At the r2SCAN+rVV10 level, amorphous Sb22S78 (remark: a learned potential made the glass; this method failed its lab check; its conductivities tend to be low) shows a thermal conductivity (Allen-Feldman, 100 K) of 0.145 W m⁻¹ K⁻¹, a thermal conductivity (Allen-Feldman, 150 K) of 0.158 W m⁻¹ K⁻¹, a thermal conductivity (Allen-Feldman, 200 K) of 0.164 W m⁻¹ K⁻¹, a thermal conductivity (Allen-Feldman, 250 K) of 0.167 W m⁻¹ K⁻¹, a thermal conductivity (Allen-Feldman, 400 K) of 0.171 W m⁻¹ K⁻¹ and a thermal conductivity (Allen-Feldman, 500 K) of 0.172 W m⁻¹ K⁻¹.

At the r2SCAN+rVV10 level, amorphous SiCaAlOx (Si:Ca:Al = 50:27:23) (remark: a learned potential made the glass; this method failed its lab check; its conductivities tend to be low) shows a thermal conductivity (Allen-Feldman, 100 K) of 0.454 W m⁻¹ K⁻¹, a thermal conductivity (Allen-Feldman, 150 K) of 0.627 W m⁻¹ K⁻¹, a thermal conductivity (Allen-Feldman, 200 K) of 0.743 W m⁻¹ K⁻¹, a thermal conductivity (Allen-Feldman, 250 K) of 0.824 W m⁻¹ K⁻¹, a thermal conductivity (Allen-Feldman, 400 K) of 0.962 W m⁻¹ K⁻¹ and a thermal conductivity (Allen-Feldman, 500 K) of 1.01 W m⁻¹ K⁻¹.

At the r2SCAN+rVV10 level, amorphous SiAlOx (Si:Al = 62:38) (remark: a learned potential made the glass; this method failed its lab check; its conductivities tend to be low) shows a thermal conductivity (Allen-Feldman, 600 K) of 1.10 W m⁻¹ K⁻¹.

At the r2SCAN+rVV10 level, amorphous SiZrAlOx (Si:Zr:Al = 69:16:15) (remark: a learned potential made the glass; this method failed its lab check; its conductivities tend to be low) shows a thermal conductivity (Allen-Feldman, 600 K) of 1.04 W m⁻¹ K⁻¹.

At the r2SCAN+rVV10 level, amorphous Si oxynitride with 29% N (remark: a learned potential made the glass; the cells have voids; this method failed its lab check; its conductivities tend to be low) shows a thermal conductivity (Allen-Feldman, 600 K) of 1.19 W m⁻¹ K⁻¹.

According to r2SCAN+rVV10, amorphous Si41H38N21 at 2.170 g/cm³ (remark: a learned potential made the glass; this method failed its lab check; its conductivities tend to be low) has a thermal conductivity (Allen-Feldman, 600 K) of 0.762 W m⁻¹ K⁻¹.

According to r2SCAN+rVV10, amorphous In45Sn40W15 oxide (remark: a learned potential made the glass; this method failed its lab check; its conductivities tend to be low) has a thermal conductivity (Allen-Feldman, 100 K) of 0.398 W m⁻¹ K⁻¹, a thermal conductivity (Allen-Feldman, 150 K) of 0.520 W m⁻¹ K⁻¹, a thermal conductivity (Allen-Feldman, 200 K) of 0.605 W m⁻¹ K⁻¹, a thermal conductivity (Allen-Feldman, 250 K) of 0.664 W m⁻¹ K⁻¹, a thermal conductivity (Allen-Feldman, 400 K) of 0.756 W m⁻¹ K⁻¹ and a thermal conductivity (Allen-Feldman, 500 K) of 0.785 W m⁻¹ K⁻¹.

At the r2SCAN+rVV10 level, amorphous Ti92Pb8 oxide (remark: a learned potential made the glass; this method failed its lab check; its conductivities tend to be low) shows a thermal conductivity (Allen-Feldman, 600 K) of 1.30 W m⁻¹ K⁻¹.

According to r2SCAN+rVV10, amorphous zirconium germanium tellurium oxide (Zr0.32Ge0.05Te0.63O2) (remark: a learned potential made the glass; this method failed its lab check; its conductivities tend to be low) has a thermal conductivity (Allen-Feldman, 100 K) of 0.318 W m⁻¹ K⁻¹, a thermal conductivity (Allen-Feldman, 150 K) of 0.418 W m⁻¹ K⁻¹, a thermal conductivity (Allen-Feldman, 200 K) of 0.488 W m⁻¹ K⁻¹, a thermal conductivity (Allen-Feldman, 250 K) of 0.539 W m⁻¹ K⁻¹, a thermal conductivity (Allen-Feldman, 400 K) of 0.623 W m⁻¹ K⁻¹ and a thermal conductivity (Allen-Feldman, 500 K) of 0.650 W m⁻¹ K⁻¹.

According to r2SCAN+rVV10, amorphous SbTeSe (atomic ratio Sb:Te:Se = 50:25:25) (remark: a learned potential made the glass; this method failed its lab check; its conductivities tend to be low) has a thermal conductivity (Allen-Feldman, 100 K) of 0.150 W m⁻¹ K⁻¹, a thermal conductivity (Allen-Feldman, 150 K) of 0.157 W m⁻¹ K⁻¹, a thermal conductivity (Allen-Feldman, 200 K) of 0.160 W m⁻¹ K⁻¹, a thermal conductivity (Allen-Feldman, 250 K) of 0.161 W m⁻¹ K⁻¹, a thermal conductivity (Allen-Feldman, 400 K) of 0.163 W m⁻¹ K⁻¹ and a thermal conductivity (Allen-Feldman, 500 K) of 0.163 W m⁻¹ K⁻¹.

According to r2SCAN+rVV10, amorphous TaHfScOx (Ta:Hf:Sc = 37:36:27) (remark: a learned potential made the glass; this method failed its lab check; its conductivities tend to be low) has a thermal conductivity (Allen-Feldman, 600 K) of 0.929 W m⁻¹ K⁻¹.

According to r2SCAN+rVV10, amorphous Si-Ba-Al-O-N (cation ratio Si:Ba:Al = 75:15:10, N/(N+O) = 0.16) (remark: a learned potential made the glass; the cells have voids; this method failed its lab check; its conductivities tend to be low) has a thermal conductivity (Allen-Feldman, 600 K) of 0.987 W m⁻¹ K⁻¹.

According to r2SCAN+rVV10, amorphous AlBSiOx (Al:B:Si = 58:23:19) (remark: a learned potential made the glass; this method failed its lab check; its conductivities tend to be low) has a thermal conductivity (Allen-Feldman, 600 K) of 1.26 W m⁻¹ K⁻¹.

According to r2SCAN+rVV10, amorphous Ge–Si–Se–S (19 at.% Ge, 28 at.% Si, 40 at.% Se and 13 at.% S) (remark: a learned potential made the glass; this method failed its lab check; its conductivities tend to be low) has a thermal conductivity (Allen-Feldman, 100 K) of 0.153 W m⁻¹ K⁻¹, a thermal conductivity (Allen-Feldman, 150 K) of 0.168 W m⁻¹ K⁻¹, a thermal conductivity (Allen-Feldman, 200 K) of 0.176 W m⁻¹ K⁻¹, a thermal conductivity (Allen-Feldman, 250 K) of 0.180 W m⁻¹ K⁻¹, a thermal conductivity (Allen-Feldman, 400 K) of 0.186 W m⁻¹ K⁻¹ and a thermal conductivity (Allen-Feldman, 500 K) of 0.187 W m⁻¹ K⁻¹.

According to r2SCAN+rVV10, amorphous Ge29As22Sb19Te30 (remark: a learned potential made the glass; this method failed its lab check; its conductivities tend to be low) has a thermal conductivity (Allen-Feldman, 600 K) of 0.163 W m⁻¹ K⁻¹.

At the r2SCAN+rVV10 level, amorphous SiBCN (atomic ratio Si:B:C:N = 48:17:24:11, ρ = 2.307 g/cm³) (remark: a learned potential made the glass; this method failed its lab check; its conductivities tend to be low) shows a thermal conductivity (Allen-Feldman, 100 K) of 0.394 W m⁻¹ K⁻¹, a thermal conductivity (Allen-Feldman, 150 K) of 0.584 W m⁻¹ K⁻¹, a thermal conductivity (Allen-Feldman, 200 K) of 0.711 W m⁻¹ K⁻¹, a thermal conductivity (Allen-Feldman, 250 K) of 0.796 W m⁻¹ K⁻¹, a thermal conductivity (Allen-Feldman, 400 K) of 0.926 W m⁻¹ K⁻¹ and a thermal conductivity (Allen-Feldman, 500 K) of 0.965 W m⁻¹ K⁻¹.

At the r2SCAN+rVV10 level, amorphous SiCaAlOx (Si:Ca:Al = 36:35:29) (remark: a learned potential made the glass; this method failed its lab check; its conductivities tend to be low) shows a thermal conductivity (Allen-Feldman, 600 K) of 1.08 W m⁻¹ K⁻¹.

At the r2SCAN+rVV10 level, amorphous Ge–Te–Se (24 at.% Ge, 26 at.% Te and 50 at.% Se) (remark: a learned potential made the glass; this method failed its lab check; its conductivities tend to be low) shows a thermal conductivity (Allen-Feldman, 600 K) of 0.127 W m⁻¹ K⁻¹.

According to r2SCAN+rVV10, amorphous Si-Al-Zr-O-N (cation ratio Si:Al:Zr = 58:30:12, N/(N+O) = 0.35) (remark: a learned potential made the glass; this method failed its lab check; its conductivities tend to be low) has a thermal conductivity (Allen-Feldman, 600 K) of 1.34 W m⁻¹ K⁻¹.

According to r2SCAN+rVV10, amorphous HfSrOx (Hf:Sr = 64:36) (remark: a learned potential made the glass; this method failed its lab check; its conductivities tend to be low) has a thermal conductivity (Allen-Feldman, 100 K) of 0.386 W m⁻¹ K⁻¹, a thermal conductivity (Allen-Feldman, 150 K) of 0.506 W m⁻¹ K⁻¹, a thermal conductivity (Allen-Feldman, 200 K) of 0.592 W m⁻¹ K⁻¹, a thermal conductivity (Allen-Feldman, 250 K) of 0.653 W m⁻¹ K⁻¹, a thermal conductivity (Allen-Feldman, 400 K) of 0.747 W m⁻¹ K⁻¹ and a thermal conductivity (Allen-Feldman, 500 K) of 0.775 W m⁻¹ K⁻¹.

According to r2SCAN+rVV10, amorphous ZrBiOx (Zr:Bi = 60:40) (remark: a learned potential made the glass; this method failed its lab check; its conductivities tend to be low) has a thermal conductivity (Allen-Feldman, 100 K) of 0.347 W m⁻¹ K⁻¹, a thermal conductivity (Allen-Feldman, 150 K) of 0.491 W m⁻¹ K⁻¹, a thermal conductivity (Allen-Feldman, 200 K) of 0.595 W m⁻¹ K⁻¹, a thermal conductivity (Allen-Feldman, 250 K) of 0.667 W m⁻¹ K⁻¹, a thermal conductivity (Allen-Feldman, 400 K) of 0.778 W m⁻¹ K⁻¹ and a thermal conductivity (Allen-Feldman, 500 K) of 0.810 W m⁻¹ K⁻¹.

At the r2SCAN+rVV10 level, amorphous In-Ga-Sn-O (cation ratio In:Ga:Sn = 71:23:6) (remark: a learned potential made the glass; this method failed its lab check; its conductivities tend to be low) shows a thermal conductivity (Allen-Feldman, 100 K) of 0.449 W m⁻¹ K⁻¹, a thermal conductivity (Allen-Feldman, 150 K) of 0.587 W m⁻¹ K⁻¹, a thermal conductivity (Allen-Feldman, 200 K) of 0.681 W m⁻¹ K⁻¹, a thermal conductivity (Allen-Feldman, 250 K) of 0.746 W m⁻¹ K⁻¹, a thermal conductivity (Allen-Feldman, 400 K) of 0.844 W m⁻¹ K⁻¹ and a thermal conductivity (Allen-Feldman, 500 K) of 0.873 W m⁻¹ K⁻¹.

According to r2SCAN+rVV10, amorphous HfScZrOx (Hf:Sc:Zr = 54:25:21) (remark: a learned potential made the glass; this method failed its lab check; its conductivities tend to be low) has a thermal conductivity (Allen-Feldman, 600 K) of 1.07 W m⁻¹ K⁻¹.

According to r2SCAN+rVV10, amorphous hafnium silicon zirconium oxide (Hf0.64Si0.22Zr0.14O2) (remark: a learned potential made the glass; this method failed its lab check; its conductivities tend to be low) has a thermal conductivity (Allen-Feldman, 600 K) of 0.893 W m⁻¹ K⁻¹.

At the r2SCAN+rVV10 level, amorphous Si-Al-Hf-O-N (cation ratio Si:Al:Hf = 50:32:18, N/(N+O) = 0.5) (remark: a learned potential made the glass; this method failed its lab check; its conductivities tend to be low) shows a thermal conductivity (Allen-Feldman, 600 K) of 1.15 W m⁻¹ K⁻¹.

At the r2SCAN+rVV10 level, amorphous SiZnOx (Si:Zn = 68:32) (remark: a learned potential made the glass; this method failed its lab check; its conductivities tend to be low) shows a thermal conductivity (Allen-Feldman, 600 K) of 0.845 W m⁻¹ K⁻¹.

According to r2SCAN+rVV10, amorphous ZnSiWOx (Zn:Si:W = 52:30:18) (remark: a learned potential made the glass; this method failed its lab check; its conductivities tend to be low) has a thermal conductivity (Allen-Feldman, 100 K) of 0.351 W m⁻¹ K⁻¹, a thermal conductivity (Allen-Feldman, 150 K) of 0.445 W m⁻¹ K⁻¹, a thermal conductivity (Allen-Feldman, 200 K) of 0.503 W m⁻¹ K⁻¹, a thermal conductivity (Allen-Feldman, 250 K) of 0.544 W m⁻¹ K⁻¹, a thermal conductivity (Allen-Feldman, 400 K) of 0.615 W m⁻¹ K⁻¹ and a thermal conductivity (Allen-Feldman, 500 K) of 0.640 W m⁻¹ K⁻¹.

According to r2SCAN+rVV10, amorphous Ge–As–Te (25 at.% Ge, 15 at.% As and 60 at.% Te) (remark: a learned potential made the glass; this method failed its lab check; its conductivities tend to be low) has a thermal conductivity (Allen-Feldman, 100 K) of 0.123 W m⁻¹ K⁻¹, a thermal conductivity (Allen-Feldman, 150 K) of 0.128 W m⁻¹ K⁻¹, a thermal conductivity (Allen-Feldman, 200 K) of 0.129 W m⁻¹ K⁻¹, a thermal conductivity (Allen-Feldman, 250 K) of 0.130 W m⁻¹ K⁻¹, a thermal conductivity (Allen-Feldman, 400 K) of 0.131 W m⁻¹ K⁻¹ and a thermal conductivity (Allen-Feldman, 500 K) of 0.131 W m⁻¹ K⁻¹.

At the r2SCAN+rVV10 level, amorphous Ge29Sb19Si13Se39 (remark: a learned potential made the glass; this method failed its lab check; its conductivities tend to be low) shows a thermal conductivity (Allen-Feldman, 100 K) of 0.149 W m⁻¹ K⁻¹, a thermal conductivity (Allen-Feldman, 150 K) of 0.158 W m⁻¹ K⁻¹, a thermal conductivity (Allen-Feldman, 200 K) of 0.162 W m⁻¹ K⁻¹, a thermal conductivity (Allen-Feldman, 250 K) of 0.164 W m⁻¹ K⁻¹, a thermal conductivity (Allen-Feldman, 400 K) of 0.166 W m⁻¹ K⁻¹ and a thermal conductivity (Allen-Feldman, 500 K) of 0.167 W m⁻¹ K⁻¹.

At the r2SCAN+rVV10 level, amorphous In18Sb6Se76 (remark: a learned potential made the glass; this method failed its lab check; its conductivities tend to be low) shows a thermal conductivity (Allen-Feldman, 100 K) of 0.153 W m⁻¹ K⁻¹, a thermal conductivity (Allen-Feldman, 150 K) of 0.162 W m⁻¹ K⁻¹, a thermal conductivity (Allen-Feldman, 200 K) of 0.166 W m⁻¹ K⁻¹, a thermal conductivity (Allen-Feldman, 250 K) of 0.168 W m⁻¹ K⁻¹, a thermal conductivity (Allen-Feldman, 400 K) of 0.170 W m⁻¹ K⁻¹ and a thermal conductivity (Allen-Feldman, 500 K) of 0.171 W m⁻¹ K⁻¹.

At the r2SCAN+rVV10 level, amorphous Si70Al30 oxynitride with 15% N (remark: a learned potential made the glass; this method failed its lab check; its conductivities tend to be low) shows a thermal conductivity (Allen-Feldman, 100 K) of 0.457 W m⁻¹ K⁻¹, a thermal conductivity (Allen-Feldman, 150 K) of 0.675 W m⁻¹ K⁻¹, a thermal conductivity (Allen-Feldman, 200 K) of 0.834 W m⁻¹ K⁻¹, a thermal conductivity (Allen-Feldman, 250 K) of 0.951 W m⁻¹ K⁻¹, a thermal conductivity (Allen-Feldman, 400 K) of 1.16 W m⁻¹ K⁻¹ and a thermal conductivity (Allen-Feldman, 500 K) of 1.23 W m⁻¹ K⁻¹.

At the r2SCAN+rVV10 level, amorphous SiCaAlOx (Si:Ca:Al = 73:16:11) (remark: a learned potential made the glass; this method failed its lab check; its conductivities tend to be low) shows a thermal conductivity (Allen-Feldman, 600 K) of 1.03 W m⁻¹ K⁻¹.